DFT results

formula; symmetry; case; method; result
TiGe3S4Se4; P3m1; at 1 GPa; BEEF-vdW; density of states within about 0.4 eV of the Fermi level 0.257 states/eV per atom
Mg3Hg2STe4; R3m; -; vdW-DF-C09; hole mass (harmonic mean over directions) 0.191 m_e
monoclinic SnHfSr₂O₆; C2/m; -; GGA-PBEsol; electron effective mass 0.38 m_e
C54 titanium digermanide; -; (010) biaxial strain, ε = +1%; PBEsol+DMFT; "largest lasting moment of a d shell in the paramagnet 0.095 μB; largest instantaneous moment of a d shell 1.638 μB; mass enhancement of the quasiparticles 1.118"